First-principles data

Formula; System; Theory; Remark; Stable charge with the Fermi level at the VBM of 4H-SiC [e]; Stable charge with the Fermi level at the CBM of 4H-SiC [e]
Sb incorporated in place of trivalent C (bonded to three Si) near the interface between SiO2 and basal-plane 4H-SiC; distance from interface 2 1.0 Å, within 4H-SiC, (000-1) C-face in contact with SiO2; r²SCAN; "one site in one model; shallow levels aren't counted; its depth differs with its charge"; 1; 0.00